First-principles data

TiRhCuAl (F-43m) by DFT-PBEsol => resistivity ρ at 300 K 52.7 uOhm cm
Hf<sub>2</sub>Zr<sub>3</sub>In (P4/mmm, No. 123) by DFT-PBEsol => resistivity ρ at 300 K 55.9 uOhm cm
Ti<sub>2</sub>VSn (P4/mmm, No. 123), in the Ti<sub>2</sub>TaSn lattice by DFT-PBEsol => resistivity ρ at 300 K 65.1 uOhm cm
ordered TaW<sub>0.5</sub>Mo<sub>0.5</sub> (P4mm, No. 99) by DFT-r2SCAN => resistivity ρ at 300 K 6.0 uOhm cm
NbWMo<sub>4</sub> (Cmm2, No. 35) by DFT-r2SCAN => resistivity ρ at 300 K 6.3 uOhm cm
HfZrInN (P-3m1, No. 164) by DFT-r2SCAN => resistivity ρ at 300 K 29.6 uOhm cm
SrCa<sub>2</sub>Al (P4mm, No. 99) by DFT-r2SCAN => resistivity ρ at 300 K 33.9 uOhm cm
Nb<sub>3</sub>VZn<sub>2</sub>C<sub>2</sub> (P3m1, No. 156) by DFT-r2SCAN (remark: doubtful) => resistivity ρ at 300 K 80.5 uOhm cm
V<sub>4</sub>ZnC<sub>2</sub>P (P-6m2, No. 187), in the V<sub>4</sub>AlC<sub>2</sub>P lattice by DFT-r2SCAN => resistivity ρ at 300 K 37.3 uOhm cm
NbVB<sub>2</sub> (Pmc2<sub>1</sub>, No. 26) by DFT-r2SCAN => resistivity ρ at 300 K 14.9 uOhm cm
TiCoAl (I4mm, No. 107), under uniaxial strain of -1% in the [001] direction by DFT-PBEsol => resistivity ρ at 300 K 41.1 uOhm cm
trigonal barium disilicide, -0.75% biaxial strain parallel to (0001) by DFT-PBEsol => resistivity ρ at 300 K 26.2 uOhm cm